{"formula": "white tin (tin)", "xc": "rev-vdW-DF2", "lowest zone-centre optic mode frequency (negative when imaginary) [1/cm]": 41.41}
{"formula": "Se₃As₂S₁₁", "sg": "P-1", "xc": "PET-OMat-S+D3(BJ) (machine-learned potential)", "lowest zone-centre optic mode frequency (negative when imaginary) [1/cm]": 29.43}